Simulation summary

According to PBEsol on HSE06 geometries, a tantalum-for-hafnium substitution neighboring a strontium-for-hafnium substitution in ordered Hf0.5Zr0.5O2 (Pc) (polar orthorhombic phase, Hf and Zr in alternate (001) planes, charge 0, spin 1/2, about C1 symmetry, nucleus: O with 1 O at 2.08 Å, 2 Zr at 2.20 to 2.33 Å and 2 Hf at 2.21 to 2.24 Å, 2.08 Å from the atom with the most spin) (remark: this charge is never the stable one) has a ¹⁷O hyperfine coupling (Axx + Ayy + Azz)/3 of -51.7 MHz, a ¹⁷O dipolar hyperfine coupling T (A∥ = a_iso + 2T) of -54.8 MHz, a ¹⁷O nuclear quadrupole coupling e²Qq/h of -4.97 MHz and a local spin population from Voronoi analysis of 0.345 electrons. At the DD-PBE0 on HSE06 geometries level, a nickel-for-aluminum substitution in α-aluminum oxide (R-3c) (charge 0, spin 1/2, about C1 symmetry, nucleus: O with 3 Al at 1.84 to 1.94 Å and 1 Ni at 1.94 Å, 1.94 Å from the atom with the most spin) shows a ¹⁷O hyperfine coupling (Axx + Ayy + Azz)/3 of -35.4 MHz, a ¹⁷O dipolar hyperfine coupling T (A∥ = a_iso + 2T) of -7.11 MHz and a local spin population from Voronoi analysis of 0.033 electrons. At the r2SCAN on HSE06 geometries level, a strontium-for-hafnium substitution in o-hafnia (Pca21) (charge -1, spin 1/2, about C1 symmetry, nucleus: O with 1 O at 2.07 Å, 2 Hf at 2.08 Å and 1 Sr at 2.33 Å, with the most spin) (remark: this charge is never the stable one; the electron may be partly the host's own; in a test radical the isotropic part was over 25% off the all-electron value) shows a ¹⁷O hyperfine coupling (Axx + Ayy + Azz)/3 of -84.4 MHz and a ¹⁷O dipolar hyperfine coupling T (A∥ = a_iso + 2T) of -91.4 MHz. According to DD-PBE0 on HSE06 geometries, an osmium-for-magnesium substitution in magnesium oxide (Fm-3m) (charge +2, spin 1, about D4h symmetry, nucleus: O with 1 Os at 1.98 Å and 5 Mg at 2.17 to 2.30 Å, 1.98 Å from the atom with the most spin, mean of 2 alike) has a ¹⁷O hyperfine coupling (Axx + Ayy + Azz)/3 of -5.65 MHz, a ¹⁷O dipolar hyperfine coupling T (A∥ = a_iso + 2T) of 6.25 MHz, a ¹⁷O nuclear quadrupole coupling e²Qq/h of -3.49 MHz and a local spin population from Voronoi analysis of 0.140 electrons. According to DD-PBE0 on HSE06 geometries, a sulfur-for-oxygen substitution neighboring a fluorine-for-oxygen substitution in alpha-quartz silica (charge 0, spin 1/2, about C1 symmetry, nucleus: O with 2 Si at 1.60 to 1.61 Å, 2.97 Å from the atom with the most spin) (remark: this charge is never the stable one) has a ¹⁷O hyperfine coupling (Axx + Ayy + Azz)/3 of -55.5 MHz, a ¹⁷O dipolar hyperfine coupling T (A∥ = a_iso + 2T) of -6.92 MHz, a ¹⁷O nuclear quadrupole coupling e²Qq/h of -5.85 MHz and a local spin population from Voronoi analysis of 0.082 electrons. At the DD-PBE0 on HSE06 geometries level, a gallium-for-zirconium substitution in monoclinic zirconium dioxide (charge +2, spin 3/2, about C1 symmetry, nucleus: O with 2 Zr at 2.05 to 2.11 Å and 1 O at 2.30 Å, 3.07 Å from the atom with the most spin) (remark: a lower, rearranged state exists) shows a ¹⁷O hyperfine coupling (Axx + Ayy + Azz)/3 of -14.5 MHz, a ¹⁷O dipolar hyperfine coupling T (A∥ = a_iso + 2T) of -32.6 MHz, a ¹⁷O nuclear quadrupole coupling e²Qq/h of -11.1 MHz and a local spin population from Voronoi analysis of 0.627 electrons. According to DD-PBE0 on HSE06 geometries, hydrogen in an interstitial position neighboring an aluminum-for-titanium substitution in anatase titanium dioxide (I41/amd) (charge +1, spin 1/2, about Cs symmetry, nucleus: O with 1 Al at 1.92 Å and 2 Ti at 2.08 to 2.35 Å, with the most spin) (remark: a lower, rearranged state exists) has a ¹⁷O hyperfine coupling (Axx + Ayy + Azz)/3 of -44.3 MHz, a ¹⁷O dipolar hyperfine coupling T (A∥ = a_iso + 2T) of -125 MHz, a ¹⁷O nuclear quadrupole coupling e²Qq/h of -13.5 MHz and a local spin population from Voronoi analysis of 0.842 electrons. According to HSE06 hybrid DFT, a gold-for-germanium substitution in rutile germania (charge -1, spin 1, about D2h symmetry, nucleus: O with 2 Ge at 1.82 to 1.84 Å and 1 Au at 2.08 Å, 2.08 Å from the atom with the most spin, mean of 4 alike) has a ¹⁷O hyperfine coupling (Axx + Ayy + Azz)/3 of -50.0 MHz, a ¹⁷O dipolar hyperfine coupling T (A∥ = a_iso + 2T) of -13.5 MHz, a ¹⁷O nuclear quadrupole coupling e²Qq/h of 8.31 MHz, an asymmetry parameter η of 0.43, a local spin population from Voronoi analysis of 0.151 electrons and an atomic s spin population ρs (PAW sphere) of 0.012 electrons. At the DD-PBE0 on HSE06 geometries level, Ti on La's site in hexagonal La2O3 (P-3m1) (charge +2, spin 1/2, about Cs symmetry, nucleus: O with 5 La at 2.67 to 2.81 Å and 4 O at 2.96 to 2.97 Å, with the most spin) shows a ¹⁷O hyperfine coupling (Axx + Ayy + Azz)/3 of -39.0 MHz, a ¹⁷O dipolar hyperfine coupling T (A∥ = a_iso + 2T) of -125 MHz, a ¹⁷O nuclear quadrupole coupling e²Qq/h of -15.8 MHz and a local spin population from Voronoi analysis of 0.881 electrons. At the r2SCAN on HSE06 geometries level, C on O's site in bixbyite In2O3 (Ia-3) (charge +3, spin 1/2, about C1 symmetry, nucleus: O with 4 In at 2.16 to 2.24 Å, 3.35 Å from the atom with the most spin) (remark: this charge is never the stable one; in a test radical the isotropic part was over 25% off the all-electron value) shows a ¹⁷O hyperfine coupling (Axx + Ayy + Azz)/3 of -50.7 MHz and a ¹⁷O dipolar hyperfine coupling T (A∥ = a_iso + 2T) of -7.85 MHz. According to DD-PBE0 on HSE06 geometries, the silicon vacancy in hafnon (hafnium silicate) (charge +2, spin 2, about Cs symmetry, nucleus: O with 1 Si at 1.86 Å and 2 Hf at 2.28 to 2.30 Å, 4.56 Å from the atom with the most spin, mean of 2 alike) (remark: a lower, rearranged state exists; the state is in doubt) has a ¹⁷O hyperfine coupling (Axx + Ayy + Azz)/3 of -13.0 MHz, a ¹⁷O dipolar hyperfine coupling T (A∥ = a_iso + 2T) of -32.0 MHz, a ¹⁷O nuclear quadrupole coupling e²Qq/h of -13.2 MHz and a local spin population from Voronoi analysis of 0.847 electrons.